HSEsol gives monoclinic Cd2 Hg4 S5 Se1 [#8] a calculated band gap of 0.8 eV.